HISS run on VFe4AlSi2 (space group R-3m) finished: elastic stiffness coefficient c33 = 578.9 GPa, elastic stiffness coefficient c44 = 211.4 GPa, Poisson's ratio from the Hill-averaged bulk and shear moduli = 0.206, speed of sound (longitudinal, polycrystalline) = 8.958 km s⁻¹, vt (polycrystal) = 5.454 km s⁻¹, Debye temperature derived from elastic moduli = 823.7 K
HSE06 run on Cu3WTi4 (space group P4/mmm) (remark: doubtful: it includes the strain energy of another functional's geometry) finished: E_form = -0.03 eV/atom